crystal, symmetry, method, result
Hg2AlBr4, P-1, r2SCAN+D4, density 5.62 g/cm³
Eu3Cu2Zn2P4, P-3m1, r²SCAN, density 6.49 g/cm³; energy above competing phases 0 meV/atom; cohesive energy 3.76 eV/atom; states at Fermi level 0.26 per eV per atom
KPt4As2, Amm2, r²SCAN, density 10.26 g/cm³; energy above competing phases 54 meV/atom; cohesive energy 4.58 eV/atom; states at Fermi level 0.33 per eV per atom
YNiPt, P6_3/mmc, r²SCAN, density 10.04 g/cm³; energy above competing phases 90 meV/atom; cohesive energy 5.64 eV/atom; states at Fermi level 0.35 per eV per atom
Ba4Cu3ReO12, R-3m, r²SCAN, density 6.91 g/cm³; energy above competing phases 85 meV/atom; cohesive energy 4.99 eV/atom
LaY2Ni9, R-3m, r²SCAN, density 8.09 g/cm³; energy above competing phases 5 meV/atom; cohesive energy 4.82 eV/atom; states at Fermi level 0.81 per eV per atom
cubic SrIrO3, -, r²SCAN, density 8.77 g/cm³; energy above competing phases 144 meV/atom; cohesive energy 5.19 eV/atom; states at Fermi level 0.49 per eV per atom
CoTeO3, Pnma, r2SCAN+U, density 6.41 g/cm³; energy above competing phases 40 meV/atom